1. tetragonal AgCuHgSe4Sn [I-4]: SG4 energy of mixing ΔE_mix (reference states: Cu2HgSnSe4 and Ag2HgSnSe4, both in space group I-42m) -2.149 meV/atom